Simulation summary

With r2SCAN+rVV10, we obtain for the reaction PH2* + H* → PH* + H2(g) (elimination from an adsorbed fragment; the group's H leaves with the other site's H, and its P atom bonds to that site) at two bonded surface atoms (In-PH2 and As-H) on otherwise bare InAs(110) (1.57 nm² simulation cell) (remark: the surface rearranged as it relaxed) a P-As bond length of the newly formed bond in the product of 2.37 Å.